First-principles data

the reaction MoCl2* + H* → MoCl* + HCl* on Mo/Si-terminated tetragonal MoSi2(110) was studied in rev-vdW-DF2, where its Mo-Cl distance in the transition state (breaking bond) equals 4.06 Å, its Cl-H distance in the transition state (forming bond) equals 1.43 Å, its magnitude of the transition state's imaginary frequency (rigid slab) equals 115 cm-1, its net Bader charge on the adsorbate in the transition state equals -0.33 e and its zero-point correction to the forward barrier equals -0.03 eV. the gas-phase dissociative electron attachment e⁻ + GaMe2Cl → GaMe2 + Cl⁻ was studied in r²SCAN-D4//ωB97X-D3(BJ) (remark: not checked against measurements), where its thermochemical threshold energy at 0 K equals 1.12 eV. Within r²SCAN-D4//ωB97X-D3(BJ), the gas-phase dissociative electron attachment e⁻ + Si(OMe)3(StBu) → Si(OMe)3⁻ + StBu (remark: not checked against measurements) is found to have a thermochemical threshold energy at 0 K of 2.62 eV. Within LAK ΔSCF on r²SCAN geometries, a Ga atom (with a share of the trapped electrons; neighbours O at 1.86, 1.89 and 1.90 Å; nearest metal Zn at 2.66 Å; 1.41 Å from the defect) at an O vacancy (charge 0; the missing O was bonded to 2 Ga and 1 Zn; nearest metals Ga at 1.4 Å, Ga at 1.6 Å, Zn at 1.7 Å, Ga at 3.1 Å and Ga at 3.5 Å) in In-Ga-Zn oxide (amorphous, 1:1:4 metal atomic ratio) (remark: not checked against measurements; a learned potential made the glass) is found to have a core-level Ga 2p binding-energy shift (relative to its element's mean in the defect-free film) of -0.30 eV. interstitial C near the interface of SiO2 on 4H-SiC(1-100) (1.1 Å into the amorphous SiO2 from interface 1, bonded to 1 C + 1 O at charge +2, bonded to 1 O + 2 Si at charge -2) was studied in TASK (remark: one site in one model; one charge is only metastable; includes a wider rearrangement of the stack; the defect moves or rebonds away from this site; the same calculation in HSE06 missed its lab check), where its transition level above valence band of 4H-SiC (-1/-2) equals 3.07 eV. Within r²SCAN-D4//ωB97X-D3(BJ), gaseous Ru(O)H (name: hydridooxoruthenium) (remark: not checked against measurements; a ground state's spin is unsure) is found to have an adiabatic ionization energy of 9.26 eV, an adiabatic electron affinity of 1.32 eV and an anion vertical detachment energy of 1.34 eV. Within r²SCAN+SOC + Boltzmann transport with a constant mean free path, hexagonal Zr5Ge3 in P63/mcm (geometry optimized at the r²SCAN level) (remark: the same calculation in r2SCAN missed its lab check) is found to have an ordinary weak-field Hall coefficient at 295 K (negative if electron-like) (field along a) of -1.77 ×10⁻¹⁰ m³/C, an ordinary weak-field Hall coefficient at 295 K (negative if electron-like) (field along c) of 9.45 ×10⁻¹⁰ m³/C and an ordinary weak-field Hall coefficient at 295 K (negative if electron-like) (averaged over directions) of 1.97 ×10⁻¹⁰ m³/C. Within r²SCAN+rVV10, HCOOH adsorbed on bare monoclinic ZrO2(-111) (coverage 0.75 per nm², intact) (remark: at best metastable, as a reacted form is lower in r2SCAN+rVV10) is found to have a net Bader charge on the adsorbate of -0.14 e and a vacuum level shift on adsorption of -0.11 eV.